DFT results

| Crystal | Space group | Theory | Remark | Onset of direct absorption at 1 per μm [eV] | Computed onset above band gap [eV] | Onset of direct absorption at 10 per μm [eV] | Direct absorption at 589 nm [per μm] | Efficiency of an ideal solar cell 0.5 μm thick by direct absorption [%] |
|---|---|---|---|---|---|---|---|---|
| MnO4S | C2/c | r2SCAN+U shifted to the HSE06 gap | - | 5.71 | 0.61 | 7.19 | 0.00 | 0.0 |
| Cl7Cs2InMg2 | I4/mmm | r2SCAN+rVV10 shifted to the HSE06 gap | - | 5.23 | 0.15 | 5.41 | 0.00 | 0.0 |
| C21H16O2S | P1 | r2SCAN+rVV10 shifted to the HSE06 gap | - | 4.03 | 0.03 | 4.57 | 0.00 | 0.0 |
| C6H11N2O4P | C2221 | r2SCAN+rVV10 shifted to the HSE06 gap | - | 6.35 | 0.09 | 6.61 | 0.00 | 0.0 |
| Cd2Cl8PuRb | P-1 | r2SCAN+rVV10 shifted to the HSE06 gap | - | 5.18 | 1.55 | 6.09 | 0.00 | 0.2 |
| Br8CdIn3Na3 | R-3m | r2SCAN+rVV10 shifted to the HSE06 gap | - | 3.60 | 0.72 | 3.81 | 0.00 | 0.8 |
| F9Mn2Tl3Zn | P-3m1 | r2SCAN+U shifted to the HSE06 gap | - | 5.00 | 0.46 | 5.70 | 0.00 | 0.0 |
| HMoO2 | P21/m | r2SCAN+U+rVV10 shifted to the HSE06 gap | - | 3.40 | 0.51 | 4.03 | 0.00 | 3.0 |
| CuO12P4Zn | C2/c | r2SCAN shifted to the HSE06 gap | - | 5.02 | 0.65 | 5.07 | 0.00 | 0.0 |
| Mg14NiO16Sr | P4/mmm | r2SCAN+U shifted to the HSE06 gap | - | 5.67 | 1.02 | 5.71 | 0.00 | 0.0 |
| SrSn2Cl6·5H2O | C2/c | r2SCAN+rVV10 shifted to the HSE06 gap | - | 4.89 | 0.07 | 4.96 | 0.00 | 0.0 |
| B15BaK7Lu2O30 | R32 | r2SCAN shifted to the HSE06 gap | - | 6.92 | 0.76 | 7.85 | 0.00 | 0.0 |
| Cl8NaRbTl2 | I-4 | r2SCAN+rVV10 shifted to the HSE06 gap | - | 3.53 | 0.02 | 3.95 | 0.00 | 1.1 |
| C18H14AuCl2PS | P-1 | r2SCAN+rVV10 shifted to the HSE06 gap | - | 3.60 | 0.06 | 3.97 | 0.00 | 0.7 |
| perovskite O3ScSm | - | r2SCAN shifted to the HSE06 gap | 4f levels left out | 6.32 | 0.09 | 6.62 | 0.00 | 0.0 |
| CsRbHfSe3 | C2/c | r2SCAN+rVV10 shifted to the HSE06 gap | - | 2.80 | 0.21 | 3.29 | 0.00 | 6.4 |
| C24H38N2O4 | P-1 | r2SCAN+rVV10 shifted to the HSE06 gap | - | 3.87 | 0.00 | 3.89 | 0.00 | 0.1 |
| C4H4N8 | P21/c | r2SCAN+rVV10 shifted to the HSE06 gap | - | 4.15 | 0.19 | 4.46 | 0.00 | 0.0 |
| Cr3O5Rb | C2/m | r2SCAN+U shifted to the HSE06 gap | - | 4.48 | 0.49 | 4.75 | 0.00 | 0.0 |
| Li8O9Ta2 | P-1 | r2SCAN shifted to the HSE06 gap | - | 5.81 | 0.22 | 6.25 | 0.00 | 0.0 |
| AgBO6Si2 | C2/c | r2SCAN shifted to the HSE06 gap | - | 5.46 | 0.90 | 7.74 | 0.00 | 0.0 |
| Cs3Ca2I2Cl5 | I4/mmm | r2SCAN shifted to the HSE06 gap+SOC | - | 5.51 | 0.21 | 5.99 | 0.00 | 0.0 |
| H2O8Pb4S | P-1 | r2SCAN+rVV10 shifted to the HSE06 gap | - | 4.31 | 0.61 | 4.69 | 0.00 | 0.0 |
| BeCl4KLi | P21/m | r2SCAN shifted to the HSE06 gap | - | 7.27 | 0.62 | 7.95 | 0.00 | 0.0 |
| F4NiRh | P-1 | r2SCAN+U shifted to the HSE06 gap | - | 3.31 | 0.24 | 4.62 | 0.00 | 2.1 |
| Cd2MnO6Sb | C2/m | r2SCAN+U shifted to the HSE06 gap | - | 3.02 | 0.03 | 3.69 | 0.00 | 3.4 |
| C16H36I8N4O4Pb3 | P-1 | r2SCAN shifted to the HSE06 gap+SOC | - | 3.15 | 0.03 | 3.19 | 0.00 | 3.1 |
| Br3ClV2 | C2/m | r2SCAN+U+rVV10 shifted to the HSE06 gap | - | 4.20 | 0.18 | 5.42 | 0.00 | 0.0 |
| B2CaH8 | P42/m | r2SCAN shifted to the HSE06 gap | - | 6.83 | 0.26 | 7.14 | 0.00 | 0.0 |
| RbGaSnF6 | P3 | r2SCAN shifted to the HSE06 gap | - | 6.02 | 0.18 | 6.04 | 0.00 | 0.0 |
| Ba7Cl2H12 | P-6 | r2SCAN shifted to the HSE06 gap | - | 4.50 | 0.04 | 4.96 | 0.00 | 0.0 |
| Mg3SSe2 | Cc | r2SCAN+rVV10 shifted to the HSE06 gap | - | 3.90 | 0.05 | 4.90 | 0.00 | 0.1 |